Simulation summary

* GaBP2 in P3m1: PET-OMAD-S (machine-learned potential) E_form -0.16 eV per atom
* AgTe3 in Im-3m: LDA E_form -0.01 eV per atom
* Zn2TiGeO6 in R3: MACE-MPA-0 (machine-learned potential) E_form -2.09 eV per atom
* BiSb in P63mc: GGA-PBEsol E_form 0.16 eV per atom
* Ta3Re7 in P3m1: GGA-PBEsol E_form 0.14 eV per atom
* HfTi3Ge2Si6 in P2: GGA-PBEsol (remark: doubtful: it includes the strain energy of another functional's geometry) E_form -0.59 eV per atom
* WGeO4 in P4/mmm: GGA-PBE E_form -1.40 eV per atom
* AgTe in P63/mmc: PET-OMat-S (machine-learned potential) E_form -0.02 eV per atom